Calculated properties

Q: What does transition-state theory on rev-vdW-DF2//r2SCAN+rVV10 (no better than guessing on published processes) give for the initial uptake of bis(tert-butylimido)bis(dimethylamido)molybdenum after the inhibitor (dimethylamino)trimethylsilane (100 Pa; a full layer wherever it stays) on bare Mo(110) versus amorphous Si3N4 with 4.3 NH2 and 4.3 NH per nm² (precursor at 10 Pa) (remark: this method missed its lab check on sticking probabilities; first steps on ideal surfaces, not a film's selectivity; one patch of a glass that a learned potential made; the slab has a lower form; this approach missed its lab check on selectivity; uptake on Mo(110) may be too low)?
A: The log10 of the uptake rate ratio of Mo(110) to Si$_3$N$_4$ at 150 °C is -8.3.